Calculated properties

## cubic diamond (C), +1% biaxial strain parallel to (001)
GGA-PBE results
ΔE vs. the undeformed cell: 3.922 meV/atom
mean in-plane stress (negative in compression): 11.04 GPa

## rhombohedral InAlO3 (indium aluminum oxide) (R3m), -1.5% biaxial strain parallel to (0001)
GGA-PBEsol results
ΔE vs. the undeformed cell: 6.046 meV/atom
mean in-plane stress (negative in compression): -5.727 GPa